- triclinic NbTaO5 (P-1): r2SCAN+rVV10 magnetization M 0.00 Bohr magnetons per atom
- tetragonal Sn2K2O3 (P4_2/nnm): r2SCAN E_form -1.59 eV atom⁻¹
- tetragonal In2Ba3O6 (I4/mmm): r2SCAN calculated density 6.41 g/cc, decomposition energy ΔEd (compound minus competing phases) -16 meV/atom, E_coh 4.95 eV atom⁻¹
- tetragonal Pd8AsS(100) slab (P-4): r2SCAN r2SCAN energy change on adsorption of H2 without dissociation -0.43 eV
- orthorhombic PbPt3Sb2(130) slab (Cmcm): r2SCAN surface energy γ 0.64 J m⁻²
- triclinic MgCuF6 (P-1): r2SCAN+rVV10 calculated density 3.84 g/cc, decomposition energy ΔEd (compound minus competing phases) 86 meV/atom, E_coh 3.64 eV atom⁻¹
- orthorhombic ZnSiSe2 (Pnma): r2SCAN+rVV10 shear elastic modulus 20 GPa, modulus of elasticity 51 GPa
- monoclinic Ti3Bi2Na2O10 (Pc): r2SCAN+rVV10 (remark: or more) electron effective mass in the heaviest direction 50 m0, largest principal effective mass of holes 50 m0
- monoclinic Al2MgCaLi2N4 (Pc): r2SCAN calculated density 2.93 g/cc, decomposition energy ΔEd (compound minus competing phases) 42 meV/atom, E_coh 4.47 eV atom⁻¹
- orthorhombic CsSi27Sb3 (Pmma): r2SCAN calculated density 2.91 g/cc, decomposition energy ΔEd (compound minus competing phases) 20 meV/atom, E_coh 4.36 eV atom⁻¹
- monoclinic GaPbF7 (P2_1/c): r2SCAN+rVV10 volume 12.3 Å^3/atom
- rock salt calcium telluride, hydrogen in an interstitial position (H_i): the study of a defect (r2SCAN, against HSE06's band edges) energy of formation of the defect with the Fermi energy at the gap centre, in the growth limit that favours it 2.30 eV